First-principles data

* magnesia (MgO), cobalt incorporated on the magnesium sublattice (CoMg), charge 0, spin 3/2, about D2h symmetry: DD-PBE0 on HSE06 geometries net spin on all the Co atoms 2.75 electrons, net spin on all the Mg atoms 0.01 electrons, net spin on all the O atoms 0.24 electrons
* Pca2₁ ZrO2 with 6.25% Sr on cation sites, compensated by vacancies on 3.12% of O sites, clamped to the polar phase's (001) plane at +2% biaxial strain, in its own lowest orientation, one quasi-random Zr30Sr2O62 cell: DFT (PBEsol) (remark: not checked against measurements) shortest edge of the pseudocubic cell 5.006 Å, middle edge of the pseudocubic cell 5.158 Å, longest edge of the pseudocubic cell 5.384 Å
* W monomer on Mo(211): r²SCAN+rVV10 (remark: the adatom is metastable, as it's lower once it enters or rearranges the surface; the slab's magnetism may be an artefact) distance to the nearest Mo atom (at its lowest site) 2.39 Å, height above the clean surface's outermost atom (at its lowest site) 1.08 Å, Bader charge (at its lowest site) -0.29 e, magnitude of its Hirshfeld spin moment (at its lowest site) 0.01 μB
* SiMe3(NMe2) adsorbed on graphite(0001), coverage 0.77 per nm², intact: r²SCAN+rVV10 (remark: not checked against measurements) adsorption energy (negative if bound) -0.60 eV
* reaction Al(dmap)Cl* → Al(dmap)* + Cl* on Al/Cu-terminated η2-CuAl(001) (axes b < c < a), dmap: 1-dimethylamino-2-propoxide: optB88-vdW//rev-vdW-DF2 (remark: the same calculation in rev-vdW-DF2 missed its lab check; the saddle has no imaginary mode on a rigid slab) activation barrier from the adsorbed reactant 0.42 eV
* α-quartz SiO2(0001) with 9.7 F per nm², etch step (*O)SiF3 + Cl2(g) → *OCl + SiClF3(g) (Cl2 breaking the last Si-O back bond; once the site has reacted with 1 HF), 1.44 nm² cell: r²SCAN+rVV10 Bader charge of the reacting O atom at the transition state -1.33 e, Bader charge of the reacting Si atom at the transition state 3.32 e
* diamond cubic Si (space group Fd-3m), interstitial C next to interstitial F, net spin 1 μB at charge 0 and 0 μB at charge -1: hybrid DFT (HSE06) (remark: such values missed their lab check) emission width at 0 K (electron capture at charge 0) 0.14 eV, emission width at 0 K (hole capture at charge -1) 0.14 eV
* monoclinic hafnium dioxide, indium incorporated on the hafnium sublattice neighboring nitrogen incorporated on the oxygen sublattice (InHf–NO), charge +3, spin 1/2, on the O site with 3 Hf at a mean 2.08 Å, about C1 symmetry, nucleus: Hf with 7 O at 2.02 to 2.24 Å and 1 N at 2.58 Å, 2.58 Å from the atom with the most spin: r²SCAN on HSE06 geometries net spin on the atom (in its Voronoi cell) 0.002 electrons
* TiCpCl3 adsorbed on Al-terminated Al3Ti(110) precovered with 17.1 H per nm², 1.4 nm² cell: RPBE//rev-vdW-DF2 (remark: the same calculation in rev-vdW-DF2 missed its lab check on clean surfaces; the layer rearranges into a higher form than its reference, and a lower one may exist; the search may have missed a lower arrangement of the layer) adsorption energy (negative if bound) 0.26 eV, change in adsorption energy from the clean surface (positive if weaker) 0.36 eV
* GaF3(01-12) at its fivefold site, reaction Ga* + 3 F* + DME(g) → Ga vacancy + GaF3(DME)(g) (DME = 1,2-dimethoxyethane) at a top Ga atom (originally bonded to 5 F), 2.01 nm² cell: ωB97M-V//r²SCAN+rVV10 (remark: not checked against measurements) overall reaction energy per atom removed 3.02 eV
* Re3 cluster on defective freestanding 1L-MoS2, with 1 of every 16 top-face S atoms missing, lowest form found, unreacted with the surface: r²SCAN+rVV10 (remark: this method missed its lab check; rests on an intact structure that is metastable against reacting with the surface; the flat form isn't level) energy per atom relative to the bulk metal 3.25 eV, binding energy per atom against free atoms (positive if bound) 4.71 eV
* single Ge-for-Si substitution 2.1 Å under the terminating Sc plane of ScSi(010), axes c < a < b: r²SCAN+rVV10 on rescaled rev-vdW-DF2 geometries (remark: the same calculation in rev-vdW-DF2 missed its lab check on pure metals; run without spin, though it may be magnetic) substitution energy (Ge taken from solid Ge, Si returned to solid Si) -0.03 eV
* the aqueous cleavage of the Si-N bond of Si(NH2)2(OH)-NH2 (a cluster model of silicon nitride) by H3PO4 with H3O⁺, 3 further explicit waters, etchant at 1 mol/L, its parts already together, associative path: PBE0-D3(BJ)/SMD//B3LYP-D4 (remark: this method missed its lab check; ωB97M-V's Si-N barriers are far below those from measured etch rates) Gibbs energy barrier at 25 °C (largest rise from the reactants or any minimum reached first) 45.5 kJ/mol, log10 of the Eyring rate per bond in s⁻¹ (25 °C, 1 mol/L of preassociated etchant) 4.8
* cubic BN (F-43m) containing 2.7×10²¹ cm⁻³ substitutional Mg on B sites (3.12% site fraction), periodic array of neutral dopants, at the undoped r2SCAN lattice, no spin-orbit coupling: LAK on r²SCAN geometries (remark: not checked against measurements; its carriers are neither clearly free nor bound; the valence band edge is ill-defined) shift on doping of the lowest level into which the valence band edge splits (minority spin) -0.652 eV, spectral weight of the lowest level into which the valence band edge splits (minority spin) 28 %, shift on doping of the second-lowest level into which the valence band edge splits (minority spin) 0.359 eV, spectral weight of the second-lowest level into which the valence band edge splits (minority spin) 69 %
* antipolar orthorhombic (Pbca) ZrO2, clamped to the polar phase's (101) plane at +1% biaxial strain, in its own lowest orientation: r²SCAN+rVV10 volume per cation site 34.10 Å³, mean in-plane stress (positive if tensile) 4.4 GPa
* orthorhombic molybdenum mononitride (MoN) (space group Pnma), dissolved Sc, rich limits set by the pure elements or spontaneous vacancies, ignoring other compounds: optB86b-vdW on r²SCAN geometries (remark: the same calculation in r2SCAN missed its lab check; the perfect host can distort, which makes this less sure; this route is in doubt) equilibrium activation energy of diffusion by Mo vacancies, from its most stable site (Mo-rich) 3.80 eV, equilibrium activation energy of diffusion by Mo vacancies, from its most stable site (N-rich) 2.73 eV
* solid In(C5H10NOS)3 (C5H10NOS has SMILES CCN(CC)C(=O)[S-]), molecular crystal, space group P-1, 2 formula units per primitive cell: rev-vdW-DF2 (remark: this method missed its lab check on differences between like compounds; melting and decomposition are ignored; this method overstates metal-organics' vapor pressures, on average over tenfold; a very soft mode may overstate the entropy and pressure; this functional's sublimation energies depend on the pseudopotentials) log10 of the vapor pressure in Pa (175 °C) -0.4
* hexagonal molybdenum monocarbide (MoC) (space group P-6m2), dissolved Be, rich limits set by the pure elements or spontaneous vacancies, ignoring other compounds: RPBE on r²SCAN geometries (remark: not checked against measurements) equilibrium activation energy of diffusion as an interstitial, from its most stable site (Mo-rich) 4.26 eV, equilibrium activation energy of diffusion as an interstitial, from its most stable site (C-rich) 4.26 eV
* amorphous InZnO_x (In/Zn = 2/1), O atom (bonded to 2 In and 1 Zn; 3.25 Å from the defect) at an O vacancy holding one H (charge +1; as H on metal; the missing O was bonded to 1 In and 2 Zn; nearest metals Zn at 1.9 Å, In at 1.9 Å, Zn at 2.4 Å, In at 3.4 Å and In at 3.5 Å): DFT (r2SCAN) (remark: not checked against measurements; a learned potential made the glass; without the cell's charged background, about 0.2 eV higher per unit of positive charge; with the core hole its sign may differ) initial-state O 1s binding-energy shift (relative to its element's mean in the defect-free film) -0.42 eV, initial-state O 1s binding-energy shift (relative to the same atom without the defect) -0.02 eV
* adsorbate-free wurtzite-type ZnO(10-10), surface O atom (bonded to Mo of the adsorbate; 4.5 Å above the adsorbate-free surface's top heavy atom) beside reacted MoF6 (split into F5MoO (with O from the slab, on Zn) and F (on Zn)), coverage 0.75 per nm²: r²SCAN ΔSCF on r²SCAN+rVV10 geometries (remark: its lab check passed, but had no case like this; other products may be lower; less sure, as electrons probably drifted into a level that the hole pulls down) core-level O 1s binding energy (from the vacuum level of the adsorbate-free surface, calibrated to one measured line) 537.28 eV, core-level O 1s binding-energy shift (relative to the substrate's own line) 1.81 eV, final-state (screening) part of the O 1s shift (relative to the substrate's own line) 0.47 eV
* aqueous cleavage of the Ge-H bond of GeH3-H by F⁻ with NH4⁺, 3 further explicit waters, etchant at 1 mol/L, its parts already together, direct path with no adduct: LC-ωPBE-D3(BJ)/SMD//B3LYP-D4 (remark: this method missed its lab check; the change with temperature is unreliable; ωB97M-V's barriers for Ge and SiGe are far above those from measured etch rates) log10 of the Eyring rate per bond in s⁻¹ (80 °C, 1 mol/L of preassociated etchant) -11.2
* TiN(111), with a full layer of NH in the places of the next N, surface N atom (bonded to H and 3 Ti, and to Zr of the adsorbate; 0.1 Å above the adsorbate-free surface's top heavy atom; one of 2 alike) beside the adsorbed product of the step N-H* + ZrCl4 → N-ZrCl3* + HCl, coverage 1.08 per nm²: r²SCAN ΔSCF on r²SCAN+rVV10 geometries (remark: its lab check passed, but had no case like this; an idealized termination; the product may have lower forms) core-level N 1s binding energy (from the Fermi level, calibrated to one measured line) 397.02 eV, core-level N 1s binding-energy shift (relative to the substrate's own line) -0.20 eV, initial-state part of the N 1s shift (relative to the substrate's own line) -0.72 eV, final-state (screening) part of the N 1s shift (relative to the substrate's own line) 0.52 eV
* an N dangling bond (backed by two Si) with Se in place of the N near the interface of SiO2 on Si3N4, 4.4 Å into the amorphous Si3N4 from interface 1: TASK (remark: one site in one model; shallow levels aren't counted) stable charge with the Fermi level at the VBM of amorphous Si3N4 1 e, stable charge with the Fermi level at the CBM of amorphous Si3N4 0.00 e
* amorphous In-Zn oxide (In:Zn = 1:2), O atom (bonded to 1 In and 3 Zn at 1.96 to 2.19 Å), defect-free, quenched sample 6: HSE06 on r²SCAN geometries (remark: such values missed their lab check; a learned potential made the glass) quadrupole coupling C_Q of ¹⁷O -2.18 MHz